Task: estimate the DFT (PBEsol) result for tetragonal PbTiO3 in P4mm (remark: doubtful: it relaxed to a cell whose proportions differ from the given one's by over 8%).
Answer: theoretical lowest direct band-gap energy E_dir 2.367 eV

Q: What does GLLB-SC give for B6As5Sb in Cm?
A: The theoretical lowest direct band-gap energy E_dir is 1.512 eV.